| compound | space group | method | net magnetic moment μ [μB per atom] |
|---|---|---|---|
| AlAcO₃ | Pm-3m | GGA-PBE | 0.00 |
| Li₆YScO₆ | R3 | r²SCAN | 0.00 |
| SrSiOS₂ | P2₁/c | r²SCAN | 0.00 |
| ZrB6 | Pm-3m | r²SCAN | 0.00 |